Compound & Symmetry & System & Theory & Work function Φ [eV] \\
\hline
CrFeNbTa(110) & P4mm, #99 & 6.5 Å film & r2SCAN & 4.55 \\
AsCaGeRu$_{2}$(100) & I4mm, #107 & 4.2 Å film & r²SCAN+rVV10 & 4.33 \\
B$_{3}$IrNb(001) & Cmcm, #63 & 9.5 Å film & r2SCAN & 5.13 \\
Al$_{2}$Ga$_{3}$Y(10-10) & P-3m1, #164 & 3.9 Å film & LDA & 4.47 \\
Ag$_{4}$ScY(100) & Cmmm, #65 & 5.1 Å film & HSE06 & 3.37 \\
Au$_{8}$Hf$_{2}$Zn(010) & Immm, #71 & 9.8 Å film & N12 & 4.50 \\
CaAuGa & - & (100) film, about 8 Å thick (on the ordered crystal's own axes), with Sr for the outermost Ca & rev-vdW-DF2 & 2.65 \\
FeIr$_{2}$(11-20) & P-3m1, #164 & 4.0 Å film & HSE06 & 4.68 \\